Simulation summary

We ran AM05 on tetragonal ScHf₂Pt₃ in P4/mmm and found that its electronic DOS in a window of about ±0.2 eV centered on the Fermi energy is 0.800 states/eV per atom. We ran MACE-MPA-0 (machine-learned potential) on tetragonal BaCa₂LaCu in P4/mmm and found that its min. optical phonon freq. at Γ (imag. as negative) is 33.28 cm^-1. We ran HSE06 hybrid DFT on ScRhNiCu in F-43m and found that its min. optical phonon freq. at Γ (imag. as negative) is 151.2 cm^-1. We ran HSE12s on tetragonal SrCa₂Si in P4/mmm (remark: without LO-TO splitting) and found that its highest optical phonon frequency at Γ is 211 cm^-1. When monoclinic ZnPb₂Br₅Cl in Cm is calculated with DFT (PBEsol), the CBM effective mass is 0.50 m_0. When tetragonal CsPb₂F₅ in I4/mmm is calculated with rev-vdW-DF2, the V/N is 19.2 Å³/atom. We ran HSE06 hybrid DFT on V4CrFe in P4/mmm and found that its V/N is 12.1 Å³/atom. When orthorhombic ZrCuAl in Imma is calculated with HSE06 hybrid DFT, the electronic DOS in a window of about ±0.4 eV centered on the Fermi energy is 0.418 states/eV per atom, the spin polarization P close to the Fermi level is -3.24 % and the maximum atom-resolved spin moment is 0.780 μ_B.